We ran r2SCAN+rVV10//rev-vdW-DF2 on the reaction HCOOH* → HCOO* + H* on Ru(10-15) precovered with 5.9 C2H5 per nm² (1.35 nm² cell) (remark: the same calculation in rev-vdW-DF2 missed its lab check on clean surfaces' barriers; the layer has a lower arrangement that the search missed; the layer rearranges into a higher form than its reference, and a lower one may exist; the search may have missed a lower arrangement of the layer; any barrier to entering the layer is left out) and found that its transition-state energy referenced to the vapour-phase reactant is -0.44 eV.

We ran rev-vdW-DF2 on the reaction HCOOH* → COOH* + H* on Mo(321) precovered with 1.2 C6H6 per nm² (1.67 nm² cell) (remark: this method missed its lab check on clean surfaces' barriers; any barrier to entering the layer is left out) and found that its transition-state energy referenced to the vapour-phase reactant is -1.52 eV.

When Rh(acac)(CO)₂* → Rh(CO)₂* + acac* (acac = acetylacetonate) on Rh(111) with a preadsorbed CH₃ layer of 6.4 per nm² (1.57 nm² cell, acac: acetylacetonate) is calculated with r2SCAN+rVV10//rev-vdW-DF2 (remark: the same calculation in rev-vdW-DF2 missed its lab check on clean surfaces' barriers; any barrier to entering the layer is left out; DFT didn't follow the whole path; the slab's lower magnetic state isn't used), the transition-state energy referenced to the vapour-phase reactant is -0.31 eV.